Computed values

Task: estimate the r²SCAN result for Mn2 Pd1 Ti3 (No. 123) (remark: doubtful: the average over energy may be far from the value at the Fermi level itself, and can even change the other way).
Answer: density of states N(E) averaged over approximately E_F ± 0.2 eV 0.319 states/eV per atom

Task: estimate the rVV10 result for Cu5 Pd4 (No. 71).
Answer: density of states N(E) averaged over approximately E_F ± 0.2 eV 0.492 states/eV per atom

Q: What does r²SCAN give for NaBe4Bi3 (R-3m)?
A: The density of states N(E) averaged over approximately E_F ± 0.2 eV is 0.110 states/eV per atom.

Task: estimate the MGGAC result for In2 K1 O2 Tl1 (No. 8) (at 8 GPa).
Answer: density of states N(E) averaged over approximately E_F ± 0.2 eV 0.110 states/eV per atom

Q: What does optPBE-vdW give for Al4 Pt3 Ru1 (No. 123)?
A: The density of states N(E) averaged over approximately E_F ± 0.2 eV is 0.293 states/eV per atom.

Q: What does r²SCAN give for Pd7 Tl1 (No. 225)?
A: The density of states N(E) averaged over approximately E_F ± 0.2 eV is 1.349 states/eV per atom.

Task: estimate the r²SCAN result for Ni2 Pt1 Ru6 (No. 164).
Answer: density of states N(E) averaged over approximately E_F ± 0.2 eV 1.207 states/eV per atom

Q: What does r²SCAN give for F6 Nb1 Zr1 (No. 225) (on the lattice of TiNbF6) (remark: doubtful: a missing or small moment may come from starting with too little spin, or none)?
A: The density of states N(E) averaged over approximately E_F ± 0.2 eV is 0.949 states/eV per atom.

Task: estimate the GGA-PBEsol result for B19 TiPd (No. 51) (-1.2% uniaxial strain along [100]).
Answer: density of states N(E) averaged over approximately E_F ± 0.2 eV 1.177 states/eV per atom, average v_F 2.913 10⁵ m/s, strain energy per atom 1.054 meV per atom and uniaxial normal stress (compression negative) -2.117 GPa

Q: What does rev-vdW-DF2 give for Sc1 Se3 Si1 (No. 36)?
A: The density of states N(E) averaged over approximately E_F ± 0.2 eV is 0.214 states/eV per atom.

Task: estimate the r²SCAN result for Al2 Hf2 Ni3 Pd1 (No. 156) (-1.5% uniaxial strain along [11-20], other dimensions held).
Answer: density of states N(E) averaged over approximately E_F ± 0.2 eV 0.554 states/eV per atom, strain energy per atom 2.874 meV per atom and uniaxial normal stress (compression negative) -4.157 GPa

Task: estimate the r²SCAN result for Al3 Cu3 Rh1 (No. 160).
Answer: density of states N(E) averaged over approximately E_F ± 0.2 eV 0.375 states/eV per atom

Q: What does GGA-PBEsol give for Mo5 Nb2 (No. 12) (+1.5% biaxial strain in the (001) plane)?
A: The density of states N(E) averaged over approximately E_F ± 0.2 eV is 0.523 states/eV per atom, the strain energy per atom is 9.641 meV per atom and the average in-plane stress (tensile positive) is 6.475 GPa.

Q: What does vdW-DF-cx give for Al6 Cu1 Ru2 (No. 12) (-1.2% uniaxial strain along [100])?
A: The density of states N(E) averaged over approximately E_F ± 0.2 eV is 0.212 states/eV per atom, the strain energy per atom is 1.513 meV per atom and the uniaxial normal stress (compression negative) is -2.817 GPa.

Q: What does r²SCAN give for Nb4W2CoCu (R-3m)?
A: The density of states N(E) averaged over approximately E_F ± 0.2 eV is 0.679 states/eV per atom, the spin polarisation in the vicinity of the Fermi level is 25.52 %, the Hill-averaged shear modulus G_H is 71.65 GPa, the VRH Young's modulus is 192.5 GPa, the C11 is 305.9 GPa and the C12 is 162.1 GPa.

Task: estimate the r²SCAN result for Mo2 Si2 V1 (No. 127) (+2.4% biaxial strain in the (001) plane).
Answer: density of states N(E) averaged over approximately E_F ± 0.2 eV 0.778 states/eV per atom, strain energy per atom 16.11 meV per atom and average in-plane stress (tensile positive) 7.750 GPa

Task: estimate the optB88-vdW result for Mo3 V1 (No. 225) (at 5 GPa).
Answer: density of states N(E) averaged over approximately E_F ± 0.2 eV 0.567 states/eV per atom, average v_F 6.410 10⁵ m/s, Hill-averaged shear modulus G_H 107.8 GPa, VRH Young's modulus 284.8 GPa, C11 464.1 GPa and C12 166.1 GPa

Q: What does SCAN give for Pb4 Pd3 (No. 12)?
A: The density of states N(E) averaged over approximately E_F ± 0.2 eV is 0.436 states/eV per atom.

Task: estimate the r²SCAN+SOC result for tungsten hemiboride (W2B) (No. 140) (at 9 GPa).
Answer: density of states N(E) averaged over approximately E_F ± 0.2 eV 0.510 states/eV per atom

Q: What does HSE give for Al5 Rh1 Zr1 (No. 123) (-0.8% biaxial strain in the (100) plane)?
A: The density of states N(E) averaged over approximately E_F ± 0.2 eV is 0.232 states/eV per atom.

Q: What does mBEEF give for B1 Pt2 (No. 58)?
A: The density of states N(E) averaged over approximately E_F ± 0.2 eV is 0.245 states/eV per atom.

Q: What does OFR2 give for Ba2 O6 Y1 Zr1 (No. 12) (at 20 GPa) (remark: doubtful: the average over energy may be far from the value at the Fermi level itself, and can even change the other way)?
A: The density of states N(E) averaged over approximately E_F ± 0.2 eV is 1.028 states/eV per atom.

Q: What does rVV10 give for In3Te4 (R-3m) (+6.75% shear strain between [11-20] and [0001])?
A: The density of states N(E) averaged over approximately E_F ± 0.2 eV is 0.276 states/eV per atom, the strain energy per atom is 5.046 meV per atom and the σ_shear is 0.713 GPa.

Task: estimate the r²SCAN result for As1 Co1 La1 (No. 109).
Answer: density of states N(E) averaged over approximately E_F ± 0.2 eV 0.995 states/eV per atom, Hill-averaged shear modulus G_H 39.98 GPa, VRH Young's modulus 106.7 GPa, C11 152.8 GPa, C12 77.14 GPa and C13 84.38 GPa

Q: What does rev-vdW-DF2 give for F3 In1 Nb1 (No. 221)?
A: The density of states N(E) averaged over approximately E_F ± 0.2 eV is 1.300 states/eV per atom.

Q: What does SG4 give for dinickel germanide (Ni2Ge) (No. 189) (+1% biaxial strain in the (0001) plane)?
A: The density of states N(E) averaged over approximately E_F ± 0.2 eV is 0.410 states/eV per atom.

Q: What does r²SCAN give for Si2 Ti2 Zr1 (No. 127) (-1% uniaxial strain along [001])?
A: The density of states N(E) averaged over approximately E_F ± 0.2 eV is 0.740 states/eV per atom, the strain energy per atom is 0.835 meV per atom and the uniaxial normal stress (compression negative) is -1.436 GPa.

Task: estimate the HSE result for AlB2-type scandium diboride.
Answer: density of states N(E) averaged over approximately E_F ± 0.2 eV 0.215 states/eV per atom and average v_F 8.013 10⁵ m/s

Task: estimate the r²SCAN result for WNi5Al4 (P4/mmm) (-1.5% biaxial strain in the (001) plane).
Answer: density of states N(E) averaged over approximately E_F ± 0.2 eV 0.569 states/eV per atom and average in-plane stress (tensile positive) -3.098 GPa

Q: What does DFT-LDA give for WC-type tungsten mononitride?
A: The density of states N(E) averaged over approximately E_F ± 0.2 eV is 0.522 states/eV per atom and the average v_F is 7.030 10⁵ m/s.

Q: What does GGA-PBEsol give for Ir1 Rh1 Ru4 Si2 (No. 115) (on the lattice of Fe4IrRhSi2)?
A: The density of states N(E) averaged over approximately E_F ± 0.2 eV is 1.431 states/eV per atom, the spin polarisation in the vicinity of the Fermi level is -9.51 % and the maximum spin magnetic moment on a single atom is 0.677 μ_B.

Task: estimate the HSE result for Al3 Ni2 Pt1 (No. 156) (+1% biaxial strain in the (10-10) plane, other dimensions held).
Answer: density of states N(E) averaged over approximately E_F ± 0.2 eV 0.339 states/eV per atom, strain energy per atom 2.654 meV per atom and average in-plane stress (tensile positive) 3.218 GPa